Computed values

* Al2O3 on Si(001), O atom (bonded to 2 Al at 1.69 to 1.71 Å with an angle of 121°; 3.2 Å from the defect's centre; 2.4 Å into the amorphous Al2O3 from the interface) at a Si dangling bond (backed by two Si and one O) (charge 0; spin moment 1 μB; 0.6 Å into the Si from the interface) in a stack: PBEsol ΔSCF on HSE06 geometries (remark: atoms' shifts narrowly missed their lab check; one small model of the interface) initial-state component of the O 1s binding-energy shift, referenced to the average peak position inside the pristine a-Al2O3 -0.86 eV, O 1s binding energy shift arising from final-state effects, relative to the average line inside the amorphous Al2O3 in the absence of the defect -0.36 eV
* adsorbate-free hexagonal La2O3(0001), surface O atom (bonded to 4 La; 0.9 Å below the adsorbate-free surface's top heavy atom) beside reacted HBr (split into Br (on La) and H (on O)), coverage 0.83 per nm²: r²SCAN ΔSCF on r²SCAN+rVV10 geometries (remark: its lab check passed, but had no case like this; the substrate's O line converged slowly; other products may be lower) ΔBE_initial(O 1s) vs. substrate peak -0.28 eV
* Si0.5Ge0.5(100)-p(2×2) (clean, asymmetric-dimer model), O atom (bonded to H and O, and to Si of the surface) of intact adsorbed H2O2, coverage 0.82 per nm²: r²SCAN ΔSCF on r²SCAN+rVV10 geometries (remark: not checked against measurements; one random arrangement of the alloy; at best metastable, as a reacted form is lower) ΔEB^IS(O 1s) with respect to O bound to H and O in gaseous H2O2 2.89 eV
* hydroxylated (-111) face of monoclinic-phase ZrO2 bearing 4.5 bridging OH groups per square nanometer, surface O atom (bonded to 2 Zr, and to O of the adsorbate; 0.3 Å below the adsorbate-free surface's top heavy atom) beside adsorbed atomic O, coverage 0.75 per nm²: r²SCAN ΔSCF on r²SCAN+rVV10 geometries (remark: its lab check passed, but had no case like this; a bond of the surface opens) ΔBE_initial(O 1s) vs. substrate peak 1.75 eV
* monoclinic HfO2(-111) hydroxylated to 2.3 bridged and 2.3 terminal OH groups/nm², O atom (bonded to C, and to 2 Hf of the surface) of intact adsorbed Cr(CO)6, coverage 0.76 per nm²: r²SCAN ΔSCF on r²SCAN+rVV10 geometries (remark: its lab check passed, but had no case like this; a bond of the surface opens) ΔBE_initial(O 1s) vs. substrate peak 1.06 eV
* SiO2 on the (001) surface of Si0.75Ge0.25 constrained in plane to the silicon lattice, O atom (bonded to 2 Si at 1.65 Å with an angle of 125°; 2.5 Å from the defect's centre; 1.4 Å into the Si0.75Ge0.25 from the interface) at interstitial H (charge 0; spin moment 1 μB; 0.6 Å into the amorphous SiO2 from the interface) in a stack: PBEsol ΔSCF on HSE06 geometries (remark: atoms' shifts narrowly missed their lab check; one small model of the interface; the alloy is an ordered stand-in; includes a wider rearrangement of the stack; includes this model's interface dipole) initial-state component of the O 1s binding-energy shift, referenced to the average peak position inside the pristine a-SiO2 0.19 eV, O 1s binding energy shift arising from final-state effects, relative to the average line inside the amorphous SiO2 in the absence of the defect -1.48 eV
* Si(001)–SiO2 interface, O atom (bonded to 2 Si at 1.60 to 1.63 Å with an angle of 158°; 3.5 Å from the defect's centre; 1.0 Å into the Si from the interface) at a Si dangling bond (backed by three Si, a model of the Pb1 centre) with added O (charge 0; spin moment 1 μB; 0.6 Å into the Si from the interface) in a stack: PBEsol ΔSCF on HSE06 geometries (remark: atoms' shifts narrowly missed their lab check; one small model of the interface; the defect has rebonded away from its first site; includes this model's interface dipole) initial-state component of the O 1s binding-energy shift, referenced to the average peak position inside the pristine a-SiO2 -0.12 eV, O 1s binding energy shift arising from final-state effects, relative to the average line inside the amorphous SiO2 in the absence of the defect -1.35 eV
* low-cristobalite SiO2 (101) facet terminated by single silanols at 4.9/nm², O atom (in Cl2HO3Si; bonded to H and O; accepting an H bond from O, donating an H bond to O) of the adsorbed product of the step O-SiHCl2* + O3 → O-SiCl2(OOOH)* (earlier: SiHCl3 binds at O-H and loses Cl as HCl), coverage 0.61 per nm²: r²SCAN ΔSCF on r²SCAN+rVV10 geometries (remark: its lab check passed, but had no case like this; the product may have lower forms) ΔBE_initial(O 1s) vs. substrate peak 1.77 eV